HO<sub>2</sub>⁻-mediated Ge–Ge bond oxidation of the Ge model cluster Ge(GeH<sub>3</sub>)F<sub>2</sub>–GeH<sub>3</sub> in water, stepwise oxidation mechanism, 3 additional explicit waters, etchant concentration 1 mol/L | PBE0-D3(BJ)/SMD//B3LYP-D4 (remark: this method missed its lab check) | Gibbs energy change ΔG for forming the prereaction complex from the separated reactants at 25 °C 18.0 kJ mol⁻¹ | G<sub>rel</sub> of the intermediate (adduct, 25 °C, separated reactants as reference) -18.5 kJ mol⁻¹ | Gibbs energy at 25 °C of the second activated complex (formation of Ge–O, scission of Ge–Ge and O–O, transfer of hydrogen) taking the separated reactants as zero 40.1 kJ mol⁻¹ | Gibbs free energy of the product complex relative to the separated reactants at 25 °C -395.2 kJ mol⁻¹
HF<sub>2</sub>⁻ attack on cluster-modeled low-k organosilicate (SiF<sub>3</sub>-CH<sub>3</sub>) in water with Si-C bond rupture, with 6 extra explicit water molecules and 1 M etchant, via an associative route | ωB97M-V/C-PCM//B3LYP-D4 (remark: this method missed its lab check) | Gibbs energy change ΔG for forming the prereaction complex from the separated reactants at 25 °C 35.4 kJ mol⁻¹ | G(first intermediate, adduct) − G(separated reactants) at 25 °C 18.1 kJ mol⁻¹ | ΔG<sub>TS2</sub> (Si-F bond forming + H transfer, T = 25 °C, relative to the free reactants) 40.7 kJ mol⁻¹ | ΔG(IM2) relative to isolated reactants (adduct, T = 25 °C) 30.4 kJ mol⁻¹ | Gibbs energy of the third transition state relative to the separated reactants (Si-C breaks and H transfer, 25 °C) 117.2 kJ/mol | Gibbs free energy of the product complex relative to the separated reactants at 25 °C -94.8 kJ mol⁻¹
HCl-induced splitting of GaCl<sub>2</sub>(H<sub>2</sub>O)-PH<sub>2</sub> (GaP model cluster) at its Ga–P bond under aqueous conditions, via initial addition of the incoming ligand to the metal, 1 M etchant as a preformed complex, 3 added explicit waters | ωB97M-V/SMD//B3LYP-D4 (remark: this method missed its lab check; includes the metal's uptake of water; the metal may hold too few waters) | Gibbs energy change ΔG for forming the prereaction complex from the separated reactants at 25 °C 9.3 kJ mol⁻¹ | G<sub>rel</sub> of the first TS (H transfer) at 25 °C, referenced to the free reactants 39.0 kJ mol⁻¹ | Gibbs energy of the first intermediate relative to the separated reactants (with the bond whole and no new group other than water on the metal, 25 °C) 10.0 kJ/mol | G(TS2) − ΣG(isolated reactants) for the Ga–Cl bond-forming step at 25 °C 22.8 kJ mol⁻¹ | relative free energy of the bond-intact second intermediate bearing a new non-aqua ligand on the metal (25 °C, sum of isolated reactants set to zero) -18.4 kJ mol⁻¹ | Gibbs free energy of the product complex relative to the separated reactants at 25 °C -37.9 kJ mol⁻¹
wet-etch step in which HF in water breaks the Nb-O bond of the Nb2O5 cluster model NbO(OH)2-ONbO(OH)2, 3 further explicit waters, etchant at 1 mol/L, a path on which the metal first binds the new group | ωB97M-V/SMD//B3LYP-D4 (remark: this method missed its lab check; includes the metal's uptake of water; the metal may hold too few waters; forms with a further bridge, which can be much lower, were left out) | Gibbs energy change ΔG for forming the prereaction complex from the separated reactants at 25 °C 13.6 kJ mol⁻¹ | free energy of activation from the separated reactants to the first transition state at 25 °C (Nb–F bond formation with 2 hydrogen transfers) 24.6 kJ mol⁻¹ | G(intermediate) − G(separated reactants) at 25 °C (bond intact, new non-aqua ligand on the metal) -43.4 kJ mol⁻¹ | Gibbs free energy of the product complex relative to the separated reactants at 25 °C -17.9 kJ mol⁻¹
the aqueous cleavage of the Zr-O bond of Zr(OH)3-OZr(OH)3 (a cluster model of ZrO2) by HBr, 3 further explicit waters, etchant at 1 mol/L, its parts already together, a path on which the metal first binds the new group | ωB97M-V/SMD//B3LYP-D4 (remark: this method missed its lab check; includes the metal's uptake of water; the metal may hold too few waters; forms with a further bridge, which can be much lower, were left out) | Gibbs energy change ΔG for forming the prereaction complex from the separated reactants at 25 °C -101.5 kJ mol⁻¹ | G(TS1) − G(separated reactants) for Zr–Br formation at 25 °C -76.7 kJ mol⁻¹ | G(intermediate) − G(separated reactants) at 25 °C (bond intact, new non-aqua ligand on the metal) -118.9 kJ mol⁻¹ | Gibbs energy at 25 °C of the second transition state, where the zirconium–oxygen bond breaks, referenced to infinitely separated reactants -65.0 kJ mol⁻¹ | Gibbs free energy of the product complex relative to the separated reactants at 25 °C -76.1 kJ mol⁻¹
aqueous-phase Si–Si bond scission by water (aided by NH<sub>3</sub>) in the Si(OH)<sub>3</sub>-SiH<sub>3</sub> cluster model of Si, with 3 extra explicit water molecules and 1 M etchant, via an associative route | PBE0-D3(BJ)/SMD//B3LYP-D4 (remark: this method missed its lab check) | Gibbs energy change ΔG for forming the prereaction complex from the separated reactants at 25 °C 5.3 kJ mol⁻¹ | G(TS1) − G(separated reactants) for Si–O formation at 25 °C 60.1 kJ mol⁻¹ | G(first intermediate, adduct) − G(separated reactants) at 25 °C 45.4 kJ mol⁻¹ | ΔG(TS2, Si–Si cleavage) vs. separated reactants at 25 °C 51.5 kJ mol⁻¹ | ΔG of the second intermediate vs. separated reactants (bond broken, new group bound to the center, 25 °C) 18.4 kJ mol⁻¹ | ΔG(separated reactants → H-transfer TS3) at 25 °C 20.6 kJ mol⁻¹
Si-N bond breaking by H2O (aqueous, Si3N4 cluster model Si(OH)<sub>3</sub>-NH<sub>2</sub>), associative reaction in pure water with 4 more waters included explicitly | DLPNO-CCSD(T)/CBS//B3LYP-D4 plus ωB97M-V/SMD solvation (remark: this method missed its lab check) | Gibbs energy change ΔG for forming the prereaction complex from the separated reactants at 25 °C 13.9 kJ mol⁻¹ | G<sub>rel</sub> of the Si–O bond-forming, H-transfer transition state TS1 (25 °C, zero at separated reactants) 64.7 kJ mol⁻¹ | G(first intermediate, adduct) − G(separated reactants) at 25 °C 63.0 kJ mol⁻¹ | ΔG(IM2) relative to isolated reactants (adduct, T = 25 °C) -4.2 kJ mol⁻¹ | Gibbs free energy change from the isolated reactants to transition state 3 (silicon–nitrogen bond scission) at 25 °C 8.5 kJ mol⁻¹ | Gibbs free energy of the product complex relative to the separated reactants at 25 °C -19.1 kJ mol⁻¹
the aqueous cleavage of the Si-O bond of Si(OH)F2-OSiH3 (a cluster model of SiO2) by HF with acetic acid, 3 further explicit waters, etchant at 1 mol/L, its parts already together, associative path | ωB97M-V/C-PCM//B3LYP-D4 (remark: this method missed its lab check) | Gibbs energy change ΔG for forming the prereaction complex from the separated reactants at 25 °C 21.5 kJ mol⁻¹ | G(TS1) − G(separated reactants) for Si–F formation at 25 °C 50.6 kJ mol⁻¹ | G(first intermediate, adduct) − G(separated reactants) at 25 °C 11.4 kJ mol⁻¹ | Gibbs free energy change from the isolated reactants to the second transition state (hydrogen transfer) at 25 °C 43.1 kJ mol⁻¹ | ΔG(IM2) relative to isolated reactants (adduct, T = 25 °C) 36.3 kJ mol⁻¹ | Gibbs free energy of the product complex relative to the separated reactants at 25 °C 40.7 kJ mol⁻¹
Si–O bond cleavage in Si(OH)<sub>3</sub>-OSiH<sub>3</sub> (SiO<sub>2</sub> cluster model) by HO<sub>2</sub>⁻ in aqueous solution with the anion's O–O bond left intact, with 3 extra explicit water molecules and 1 M etchant, via an associative route | PBE0-D3(BJ)/SMD//B3LYP-D4 (remark: this method missed its lab check) | Gibbs energy change ΔG for forming the prereaction complex from the separated reactants at 25 °C -22.9 kJ mol⁻¹ | G(TS1) − G(separated reactants) for Si–O formation at 25 °C 22.7 kJ mol⁻¹ | G<sub>rel</sub> of the intermediate (adduct, 25 °C, separated reactants as reference) 8.4 kJ mol⁻¹ | Gibbs energy at 25 °C of the second transition state, where the silicon–oxygen bond breaks, referenced to infinitely separated reactants 46.6 kJ mol⁻¹ | Gibbs free energy of the product complex relative to the separated reactants at 25 °C -0.1 kJ mol⁻¹
Si–C scission (cluster: Si(OSiH<sub>3</sub>)<sub>3</sub>-CH<sub>3</sub>, model for: low-k OSG, etchant: H<sub>3</sub>PO<sub>4</sub>, solvent: water), explicit solvation by 3 extra waters, 1 molar etchant, direct channel, not via an adduct | LC-ωPBE-D3(BJ)/SMD//B3LYP-D4 (remark: this method missed its lab check) | Gibbs energy change ΔG for forming the prereaction complex from the separated reactants at 25 °C 29.2 kJ mol⁻¹ | Gibbs energy of the transition state relative to the separated reactants (Si-O forms, Si-C breaks and 2 H transfers, 25 °C) 189.5 kJ/mol | Gibbs free energy of the product complex relative to the separated reactants at 25 °C -69.7 kJ mol⁻¹
the aqueous cleavage of the Si-O bond of Si(OSiH3)F2-OSiH3 (a cluster model of SiO2) by HF2⁻ with NH4⁺, 3 further explicit waters, etchant at 1 mol/L, its parts already together, associative path | r²SCAN-D4/SMD//B3LYP-D4 (remark: this method missed its lab check) | Gibbs energy change ΔG for forming the prereaction complex from the separated reactants at 25 °C 19.2 kJ mol⁻¹ | G(TS1) − G(separated reactants) for Si–F formation at 25 °C 20.7 kJ mol⁻¹ | G(first intermediate, adduct) − G(separated reactants) at 25 °C 3.3 kJ mol⁻¹ | Gibbs energy at 25 °C of the 2nd TS (Si–F bond formation, 3 hydrogen transfers) minus that of the separated reactants 20.7 kJ mol⁻¹ | ΔG(IM2) relative to isolated reactants (adduct, T = 25 °C) -5.5 kJ mol⁻¹ | Gibbs free energy change from the isolated reactants to transition state 3 (silicon–oxygen bond scission) at 25 °C 11.5 kJ mol⁻¹
aqueous cleavage of the Si-F bond of Si(OSiH3)3-F (a cluster model of fluorinated SiO2) by water, associative reaction in pure water with 3 more waters included explicitly | PBE0-D3(BJ)/SMD//B3LYP-D4 (remark: this method missed its lab check) | Gibbs energy change ΔG for forming the prereaction complex from the separated reactants at 25 °C 23.2 kJ mol⁻¹ | G(TS1) − G(separated reactants) for Si–O formation at 25 °C 50.9 kJ mol⁻¹ | G(first intermediate, adduct) − G(separated reactants) at 25 °C 45.2 kJ mol⁻¹ | ΔG‡ of TS2 (3 H transfers) measured from the separated reactants at 25 °C 57.0 kJ mol⁻¹ | ΔG(IM2) relative to isolated reactants (adduct, T = 25 °C) 50.8 kJ mol⁻¹ | G(INT3, adduct) − G(separated reactants) at 25 °C 59.3 kJ mol⁻¹
aqueous reaction between the OH⁻ anion and GeH<sub>3</sub>-H that breaks the Ge–H bond, with 3 extra explicit water molecules and 1 M etchant, via an associative route | PBE0-D3(BJ)/SMD//B3LYP-D4 (remark: this method missed its lab check) | Gibbs energy change ΔG for forming the prereaction complex from the separated reactants at 25 °C 28.5 kJ mol⁻¹ | G(first intermediate, adduct) − G(separated reactants) at 25 °C 104.7 kJ mol⁻¹ | ΔG of the second intermediate vs. separated reactants (bond broken, new group bound to the center, 25 °C) 106.1 kJ mol⁻¹ | ΔG(separated reactants → H-transfer TS3) at 25 °C 107.4 kJ mol⁻¹ | Gibbs free energy of the product complex relative to the separated reactants at 25 °C 20.7 kJ mol⁻¹
aqueous reaction in which the HO<sub>2</sub>⁻ anion oxidizes the silicon–germanium bond of the SiGe model cluster SiH<sub>2</sub>F-GeH<sub>3</sub>, stepwise oxidation mechanism, 3 additional explicit waters, etchant concentration 1 mol/L | LC-ωPBE-D3(BJ)/SMD//B3LYP-D4 (remark: this method missed its lab check) | Gibbs energy change ΔG for forming the prereaction complex from the separated reactants at 25 °C 22.7 kJ mol⁻¹ | G<sub>rel</sub> of the intermediate (adduct, 25 °C, separated reactants as reference) -33.7 kJ mol⁻¹ | free energy of the second transition state (formation of the Ge-O bond with cleavage of the Si-Ge and O-O bonds) with respect to the isolated reactants at 25 °C 21.4 kJ mol⁻¹ | Gibbs free energy of the product complex relative to the separated reactants at 25 °C -468.1 kJ mol⁻¹
the aqueous cleavage of the Y-O bond of YF2(H2O)-OY(OH)2(H2O) (a cluster model of Y2O3) by HF2⁻, 3 further explicit waters, etchant at 1 mol/L, a path on which the metal first binds the new group | ωB97M-V/SMD//B3LYP-D4 (remark: this method missed its lab check; includes the metal's uptake of water; the metal may hold too few waters; forms with a further bridge, which can be much lower, were left out) | Gibbs energy change ΔG for forming the prereaction complex from the separated reactants at 25 °C -92.3 kJ mol⁻¹ | G(TS1) − G(separated reactants) for Y–F formation at 25 °C -69.3 kJ mol⁻¹ | Gibbs free energy of the first intermediate (bond intact, new non-water ligand on the metal) relative to the separated reactants at 25 °C -131.7 kJ mol⁻¹ | G(TS2) − ΣG(isolated reactants) for the Y–F bond-forming step at 25 °C -96.4 kJ mol⁻¹ | relative free energy of the bond-intact second intermediate bearing a new non-aqua ligand on the metal (25 °C, sum of isolated reactants set to zero) -144.3 kJ mol⁻¹ | Gibbs free energy of the product complex relative to the separated reactants at 25 °C -104.1 kJ mol⁻¹
aqueous cleavage of the Ti-N bond of Ti(OOH)(OH)2-NHTi(OH)3 (a cluster model of titanium nitride in peroxide) by F⁻, 3 extra explicit H2O, [etchant] = 1 M, incoming ligand coordinates to the metal first | ωB97M-V/C-PCM//B3LYP-D4 (remark: this method missed its lab check; includes the metal's uptake of water; the metal may hold too few waters; forms with a further bridge, which can be much lower, were left out) | Gibbs energy change ΔG for forming the prereaction complex from the separated reactants at 25 °C 10.4 kJ mol⁻¹ | G(TS1) − G(separated reactants) for Ti–F formation at 25 °C 25.9 kJ mol⁻¹ | G(intermediate) − G(separated reactants) at 25 °C (bond intact, new non-aqua ligand on the metal) -29.2 kJ mol⁻¹ | Gibbs energy at 25 °C of the second transition state, where the titanium–nitrogen bond breaks, referenced to infinitely separated reactants -8.7 kJ mol⁻¹ | Gibbs free energy of the product complex relative to the separated reactants at 25 °C -68.8 kJ mol⁻¹